First-principles data

HSE06 on r2SCAN geometries run on amorphous InGaZnO4 quenched at 3 K/ps, O atom (bonded to 3 In at 2.09 to 2.11 Å), quenched structure 8, no defects (remark: such values missed their lab check; a learned potential made the glass) finished: quadrupole coupling C_Q of ¹⁷O = 3.14 MHz